| Formula | Symmetry | System | Theory | Remark | Result |
|---|---|---|---|---|---|
| HfMo3Se2Te6 | P3m1 | - | DFT-r2SCAN | - | near-Fermi-level density of states (DOS, window half-width ≈ 0.4 eV) 0.215 states/eV per atom |
| Hf₅S₇Se₃ | No. 8 | two-dimensional structure, 2 layers | HISS | - | E_vac − E_CBM 4.90 eV |
| ZrTiMo₂C₄ | No. 12 | (0 1 0) facet, 7.7 Å film | HISS | - | workfunction 3.63 eV |
| SrCaCu₂F₈ | No. 82 | neutral interstitial lithium, 24-atom cell | DFT-r2SCAN | - | maximum change in position of a host atom 0.680 Å |
| Fe₂Co₅Ni₂Si | No. 123 | (1 1 0) facet, 6.9 Å film | DFT-PBEsol | - | magnetic moment per atom 1.31 μ_B/atom |
| Sc₂Zr₃Zn₂ | No. 160 | (112̄0) facet, 11.9 Å film | HSE03 | - | workfunction 3.79 eV |
| AuNiBi₂ | No. 164 | (101̄0) facet, 11.3 Å film | DFT-r2SCAN | - | γ_surf 0.55 J m⁻² |
| MgRuCoSi | F-43m | neutral Ru-on-Co antisite, 32-atom cell | SOGGA | - | near-Fermi-level density of states (DOS, window half-width ≈ 0.4 eV) 0.692 states/eV per atom |
| CaIrGaSn | No. 36 | - | PET-OMAD-S (machine-learned potential) | - | lowest q = 0 optical phonon frequency ν_opt (minus sign if imaginary) 81.48 cm^-1 |
| Ta₂W | No. 164 | (112̄0) facet, 9.1 Å film | DFT-r2SCAN | - | average nearest-neighbour interatomic distance 2.696 Å; slab thickness between the outermost nuclei 6.779 Å; minimum nearest-neighbour distance 2.662 Å |
| Pb₃Sn₂S₃Se₂ | No. 107 | - | DFT-r2SCAN | - | cell volume per atom 27.3 Å³/atom |
| Sc₂BiTe | No. 160 | neutral bismuth antisite on the scandium site (site 2 of 2), 28-atom cell | DFT-r2SCAN | - | mean outward NN displacement Δr around the defect 0.124 Å; maximum change in position of a host atom 0.192 Å |
| MgScIr₂Ga₂ | - | slab cut parallel to the (112̄0) plane, about 9 Å thick, with In for the outermost Ga | vdW-DF-cx | - | workfunction 3.96 eV |
| Ga₂TeSe | No. 156 | two-dimensional structure, 3 layers | DFT (LDA) | doubtful | valence band maximum below the vacuum level 4.49 eV |
| MgYAlGe₂ | No. 156 | substitutional arsenic impurity at the germanium site (next to 1 Al, 3 Mg and 3 Y), 1 in 12 | DFT-r2SCAN | doubtful | near-Fermi-level density of states (DOS, window half-width ≈ 0.4 eV) 0.153 states/eV per atom |
| La₂RuSi | No. 160 | - | optB88-vdW | - | near-Fermi-level density of states (DOS, window half-width ≈ 0.2 eV) 0.930 states/eV per atom; average Fermi velocity 2.350 10⁵ m/s |
| fluorite-type PtAl2 | Fm-3m | Ir substituting for Pt, 1 in 8 | vdW-DF3-opt2 | - | near-Fermi-level density of states (DOS, window half-width ≈ 0.4 eV) 0.404 states/eV per atom |
| Na2LaBiTe4 | P2/m | Sr substituting for La, 1 in 4 | r²SCAN+D3(BJ)-ATM | - | ΔE_sub 1.62 eV |
| MoPt | No. 123 | (1 0 1) facet, 9.0 Å film | r²SCAN+SOC | - | near-Fermi-level density of states (DOS, window half-width ≈ 0.2 eV) 0.915 states/eV per atom |
| cubic perovskite cesium strontium fluoride | - | substitutional oxygen impurity at the fluorine site, 1 in 21 | DFT-r2SCAN | - | calculated E_gap (HOMO-LUMO) 2.038 eV |
| Hf₄NO | No. 2 | neutral nitrogen vacancy defect, 36-atom cell | DFT-HSE06 | - | near-Fermi-level density of states (DOS, window half-width ≈ 0.4 eV) 0.329 states/eV per atom |
| Mn2CoPtNi2Al2 | P-4m2 | Cd substituting for Mn, 1 in 8 | DFT-PBEsol | - | ΔE_sub 0.87 eV |
| germania | No. 40 | substitutional indium impurity at the germanium site, 1 in 12 | DFT-r2SCAN | - | net spin magnetic moment per cell 1 Bohr magnetons; largest atomic spin magnetic moment 0.698 Bohr magnetons |
| Ga₂Se₅ | No. 87 | substitutional tin impurity at the gallium site, 1 in 8 | DFT (LDA) | doubtful: it includes the strain energy of another functional's geometry | ΔE_sub 1.33 eV |